When Au₄CuIn₅ (P3m1) is calculated with OFR2, the density of states N(E) averaged over approximately E_F ± 0.2 eV is 0.328 states/eV per atom.

We ran GGA-PBEsol on ScSbS (P4/nmm) (+3% [001] uniaxial strain) and found that its density of states N(E) averaged over approximately E_F ± 0.2 eV is 0.124 states/eV per atom, its E(ε) − E(0) is 7.584 meV atom⁻¹ and its uniaxial stress (tension positive) is 3.760 GPa.

We ran r2SCAN+rVV10 on SrNi₂Pb₂ (I4/mmm) and found that its density of states N(E) averaged over approximately E_F ± 0.2 eV is 0.614 states/eV per atom.

We ran HSE06 hybrid DFT on Mg₃Pd₄Al₂ (P-3m1) (lattice fixed to that of Mg₃Pd₄Hg₂) (remark: doubtful) and found that its density of states N(E) averaged over approximately E_F ± 0.2 eV is 0.306 states/eV per atom.

We ran r2SCAN+SOC on La₆InGe₂ (P-62m) and found that its density of states N(E) averaged over approximately E_F ± 0.2 eV is 0.909 states/eV per atom.

We ran r2SCAN meta-GGA on MnRh₂In (P4/mmm) ((001) biaxial strain, ε = +2%) and found that its density of states N(E) averaged over approximately E_F ± 0.2 eV is 0.386 states/eV per atom, its mean Fermi speed is 4.715 10⁵ m/s, its spin polarization near the Fermi level is 32.58 %, its highest spin magnetic moment among all atomic sites is 4.098 μB, its E(ε) − E(0) is 8.796 meV atom⁻¹ and its average in-plane stress (σ_xx + σ_yy)/2 (tensile > 0) is 4.603 GPa.

We ran AM05 on W3Ni (Pm-3n) and found that its density of states N(E) averaged over approximately E_F ± 0.2 eV is 1.041 states/eV per atom.

We ran r2SCAN-L on TaNbVN3 (P3m1) (+1.5% biaxial strain in the (0001) plane, other dimensions held) and found that its density of states N(E) averaged over approximately E_F ± 0.2 eV is 0.099 states/eV per atom.

When Fe6Co2PtNi (P4mm) is calculated with WC, the density of states N(E) averaged over approximately E_F ± 0.2 eV is 0.853 states/eV per atom, the spin polarization near the Fermi level is -42.11 % and the highest spin magnetic moment among all atomic sites is 2.841 μB.

We ran r2SCAN meta-GGA on ScZr₂In₃ (Cmmm) ((010) biaxial strain, ε = -2.4%) and found that its density of states N(E) averaged over approximately E_F ± 0.2 eV is 0.734 states/eV per atom, its E(ε) − E(0) is 13.20 meV atom⁻¹ and its average in-plane stress (σ_xx + σ_yy)/2 (tensile > 0) is -4.051 GPa.

We ran r2SCAN meta-GGA on IrRu₃ (C2/m) and found that its density of states N(E) averaged over approximately E_F ± 0.2 eV is 0.941 states/eV per atom and its mean Fermi speed is 6.436 10⁵ m/s.

We ran HSE06 hybrid DFT on Mg4IrAuIn2 (P-6m2) and found that its density of states N(E) averaged over approximately E_F ± 0.2 eV is 0.299 states/eV per atom.

We ran r2SCAN+rVV10 on TiV₂W (Immm) and found that its density of states N(E) averaged over approximately E_F ± 0.2 eV is 1.269 states/eV per atom and its mean Fermi speed is 3.232 10⁵ m/s.

When CsNbCl₃ (P6₃/mmc) is calculated with PBEsol+SOC (remark: doubtful: a missing or small moment may come from starting with too little spin, or none), the density of states N(E) averaged over approximately E_F ± 0.2 eV is 0.385 states/eV per atom.

We ran GGA-PBEsol on CaCu₂Si₂ (I4/mmm) and found that its density of states N(E) averaged over approximately E_F ± 0.2 eV is 0.301 states/eV per atom.

We ran GGA-PBEsol on AlB₂ (P6/mmm) (+1.2% [11-20]/[1-100] shear strain) and found that its density of states N(E) averaged over approximately E_F ± 0.2 eV is 0.124 states/eV per atom, its E(ε) − E(0) is 0.954 meV atom⁻¹ and its tangential stress is 2.937 GPa.